In$_2$Ga$_4$O$_9$ (P$\bar{3}$c1) / HSE06 hybrid DFT / computed band gap: 3.78 eV
MgHf$_3$N$_4$ (Pm$\bar{3}$m) / r²SCAN, from the Fermi surface / mean plasma frequency: 6.71 eV
Al3BN4 (Cm) / Meep, on r²SCAN with the gap of HSE06 / efficiency of a flat lens's zone at 365 nm: 66.3 %
Ac$_6$IrO$_{12}$ (R$\bar{3}$) / r2SCAN meta-GGA (remark: without scattering by spins) / lattice thermal conductivity along a at 300 K by the Boltzmann equation in r2SCAN: 3.21 W/(m K) / lattice thermal conductivity along b at 300 K by the Boltzmann equation in r2SCAN: 3.21 W/(m K) / lattice thermal conductivity along c at 300 K by the Boltzmann equation in r2SCAN: 3.75 W/(m K) / mean lattice thermal conductivity with one isotope of each element at 300 K by the Boltzmann equation in r2SCAN: 3.39 W/(m K) / lattice thermal conductivity in its best direction at 300 K by the Boltzmann equation in r2SCAN: 3.75 W/(m K)
SrHfP$_2$ (R$\bar{3}$m) / r2SCAN meta-GGA / density: 5.99 g/cm³ / energy above competing phases: -57 meV/atom / cohesive energy: 5.13 eV/atom / states at Fermi level: 0.09 per eV per atom
RbYP$_4$O$_{12}$ (C2/c) / r²SCAN+rVV10 / volume: 13.0 Å³/atom
Nb$_3$Si$_2$ (P4/mbm) / r²SCAN+rVV10 / formation energy: -0.72 eV/atom
CsErCdTe3 (Cmcm), temperature: 300 / r2SCAN meta-GGA / lattice thermal conductivity along c at 300 K by the Boltzmann equation in r2SCAN: 0.83 W/(m K)